Compound; System; Method; Remark; Binding energy of F referenced to interstitial F (4.9 Å into GaN), Fermi energy at the VBM of GaN, positive = bound [eV]
an N dangling bond (backed by three Ga) with added F near the interface of Si3N4 on the polar faces of GaN; 1.0 Å into the GaN from interface 2, the N face, (000-1), of GaN against Si3N4; HSE06; "one site in one model; the site was built around H, so may be tight; a lower structure may be missing; a nearby site is lower; a lower state of another sort isn't counted; not checked against measurements"; 1.16